Simulation summary

CaCuF4 (space group I4/mcm), on the lattice of CaFeF4; PBE; m_e* 3.19 m0
Mo₄SSe₇ (space group Pm, #6), biaxially strained by +1.5% in the (001) plane; GFN1-xTB (tight binding) (remark: doubtful: it relaxed to a cell whose proportions differ from the given one's by over 8%); m_e* 0.95 m0
SrPbTi₂O₆ (space group P4/mmm, #123), under 6 GPa pressure; r2SCAN (remark: doubtful); m_e* 0.65 m0
MgSnSeTe (space group Ima2); r2SCAN; m_e* 0.27 m0
Sn₄SSe₃ (space group Pm, #6); rev-vdW-DF2; m_e* 0.19 m0
Sn₃GeO₈ (space group Pmmm, #47); PBEsol; m_e* 0.18 m0
InGaSSe, sheet; r2SCAN; m_e* 0.22 m0
K₂Hg₃Pb₂S₈ (space group C2, #5); PBEsol; m_e* 0.52 m0
TaNbSb2O10 (space group Pm), -2.4% biaxial strain in the (001) plane; vdW-DF-C09; m_e* 0.55 m0
In₃TeSeS (space group Cm, #8), under 4.5 GPa pressure; r2SCAN+D3(BJ); m_e* 0.15 m0
marcasite-type osmium diantimonide, uniaxially strained by +2% along [100], zero transverse strain; r2SCAN; m_e* 0.64 m0
delafossite copper tantalum nitride (space group R3̄m, #166), -2% uniaxial strain parallel to [11̄00]; r2SCAN (remark: doubtful); m_e* 0.33 m0
Y₃CCl₅ (space group P6̄2m, #189); PBEsol; m_e* 0.38 m0
ScInGa₂O₆ (space group Cm, #8), biaxially strained by +1% in the (001) plane; LDA; m_e* 0.25 m0
InGaAl₂O₆ (space group Cm, #8); PBE; m_e* 0.30 m0
WMo₃S₄Se₄ (space group Cm, #8), uniaxially strained by +4.5% along [001], zero transverse strain; GFN1-xTB (tight binding); m_e* 0.85 m0